{"compound": "tungsten", "space_group": "Im-3m, cubic", "system": "(111) facet, 5.5-Å-thick slab", "method": "GGA-PBEsol", "density of states within about 0.2 eV of the Fermi level [states/eV per atom]": 0.822}
{"compound": "titanium tantalum silicide TiTaSi4", "space_group": "C2, monoclinic", "system": "Mo atom occupying a Ti lattice site, on 1 of 5 sublattice sites", "method": "r²SCAN", "density of states within about 0.4 eV of the Fermi level [states/eV per atom]": 0.381}
{"compound": "intermetallic Pd3Ni", "space_group": "C2/c, monoclinic", "system": "(001) facet, 4.4-Å-thick slab", "method": "GGA-PBEsol", "magnetic moment [μB/atom]": 0.49}
{"compound": "chalcopyrite MgSiN2", "space_group": "I-42d", "system": "(110) surface, 9.8 Å film", "experimental value": "bulk MgSiN2 (Pna21): band gap = 5.6 eV (X-ray emission and absorption)", "method": "HSE06@PBE", "theoretical band gap [eV]": 3.86}
{"compound": "intermetallic NiIr", "space_group": "P4/mmm, tetragonal", "system": "(110) facet, 15.1-Å-thick slab", "method": "GGA-PBE", "mean distance to the nearest neighbour [Å]": 2.572, "distance between the film's outermost nuclei [Å]": 13.08, "shortest distance between two atoms [Å]": 2.540}
{"compound": "FeB-type titanium monosilicide", "system": "(100) facet, 13.1-Å-thick slab", "method": "GGA-PBEsol", "remark": "doubtful: it includes the strain energy of another functional's geometry", "surface energy [J/m2]": 2.55}
{"compound": "Si4Ge3C", "space_group": "P-43m, cubic", "system": "P atom occupying a Ge lattice site, on 1 of 12 sublattice sites", "method": "GGA-PBEsol", "substitution energy [eV]": -0.43}
{"compound": "NiAs-type chromium monotelluride", "system": "(10-10) facet, 10.5-Å-thick slab", "method": "GGA-PBEsol", "work function [eV]": 4.56}
{"compound": "lead selenide", "space_group": "Cmcm, orthorhombic", "system": "sheet, 2-layer", "method": "rev-vdW-DF2", "cleavage energy [J/m2]": 0.43}
{"compound": "zirconium titanium nitride ZrTi5N6", "space_group": "C2/m, monoclinic", "system": "(010) facet, 4.6-Å-thick slab", "method": "MACE-MPA-0 (machine-learned potential)", "surface energy [J/m2]": 2.82}
{"compound": "intermetallic NaIn2", "space_group": "P6/mmm, hexagonal", "method": "PET-OMat-S (machine-learned potential)", "volume [Å³/atom]": 27.0}
{"compound": "CoSBr", "space_group": "Pmmn, orthorhombic", "system": "sheet, 1 layer thick", "method": "WC", "remark": "doubtful: it includes the strain energy of another functional's geometry", "formation energy [eV/atom]": -0.56}
{"compound": "Mo2CSi", "space_group": "Pmn21", "system": "(100) surface, 4.5 Å film", "method": "GGA-PBEsol", "density of states within about 0.2 eV of the Fermi level [states/eV per atom]": 0.677}
{"compound": "Sc2AsPO8", "space_group": "I-4m2, tetragonal", "method": "rSCAN", "remark": "doubtful: it includes the strain energy of another functional's geometry", "formation energy [eV/atom]": -2.79}
{"compound": "Pt3S2Se4", "space_group": "C2/m, monoclinic", "method": "PBE+D3(BJ)", "lattice constant a [Å]": 6.417, "lattice constant b [Å]": 11.12, "lattice constant c [Å]": 4.812, "density [g/cm³]": 9.340, "mean distance to the nearest neighbour [Å]": 2.458, "β of the conventional cell [°]": 90.36}
{"compound": "Al13Os4", "space_group": "P-1", "system": "Fe substituting for Al (site 7 of 7), 1 in 26", "method": "GGA-PBE", "lattice constant a [Å]": 4.277, "lattice constant b [Å]": 7.741, "lattice constant c [Å]": 9.075, "mean distance from the doped site to its 12 nearest neighbours [Å]": 2.701, "change in volume per atom [%]": -0.460}
{"compound": "antimony selenide", "system": "sheet", "method": "HSE06+D3(BJ)", "theoretical band gap [eV]": 1.03}
{"compound": "In9AlGa2Te3Se9", "space_group": "P31m", "method": "r²SCAN+D3(BJ)-ATM+SOC", "remark": "doubtful: it includes the strain energy of another functional's geometry", "energy of mixing from In3GaTeSe3 and In3AlTeSe3 in the P3m1 structure [meV/atom]": -0.516}
{"compound": "BiSbSe2Te", "space_group": "C2/m, monoclinic", "system": "sheet, 2-layer", "method": "PBE+D3(BJ)", "electron effective mass [m_e]": 0.10}
{"compound": "GeSi5", "space_group": "P-3m1, trigonal", "method": "r²SCANh", "theoretical widest gap near the Fermi level [eV]": 0.982, "theoretical gap between filled and empty levels [eV]": 0.982}
{"compound": "zirconium tin sulfide ZrSnS4", "space_group": "Imma, orthorhombic", "system": "(110) facet, 7.6-Å-thick slab", "method": "GGA-PBE", "ionization potential [eV]": 6.11}
{"compound": "ilmenite-type LiNbO3", "space_group": "R-3", "experimental value": "LiNbO3 (R3c): smallest direct gap = 4.0 eV (single crystal, 298 K, direct transition)", "method": "GGA-PBEsol", "theoretical smallest direct gap [eV]": 3.972}
{"compound": "tungsten molybdenum oxide WMoO6", "space_group": "Pmn21, orthorhombic", "system": "sheet, 1 layer thick", "method": "GGA-PBE", "remark": "doubtful", "electron affinity [eV]": 6.91}
{"compound": "wurtzite AlN", "space_group": "P63mc", "system": "Zn substituting for Al, 5.56% Zn", "experimental value": "undoped AlN (wurtzite, P63mc): band gap = 6.23 eV (direct)", "method": "GGA-PBEsol", "theoretical widest gap near the Fermi level [eV]": 3.688, "theoretical gap between filled and empty levels [eV]": 0.000}